Simulation summary

We ran LDA + Landauer transport on Mn at the (11-22)[1-100] symmetric tilt grain boundary in hcp Ru (substituting for Ru, 1.06 solute atoms per nm²) (remark: the same calculation in r2SCAN missed its lab check on pure metals' clean boundaries; the functionals differ widely on the added resistance; what a magnetic solute adds depends strongly on the functional; may not be converged) and found that its specific resistance of one spin channel alone (spin up) is 0.809 fΩ m² and its specific resistance of one spin channel alone (spin down) is 0.866 fΩ m². We ran LDA + Landauer transport on the Co-containing symmetric tilt CSL boundary Σ13 (431)[-111] in fcc-Cu (taking the place of copper atoms, 1.02 solute atoms per square nanometre) (remark: the same calculation in r2SCAN missed its lab check on pure metals' clean boundaries; the functionals differ widely on the added resistance; what a magnetic solute adds depends strongly on the functional; may not be converged) and found that its specific resistance of one spin channel alone (spin up) is 0.302 fΩ m² and its specific resistance of one spin channel alone (spin down) is 0.716 fΩ m².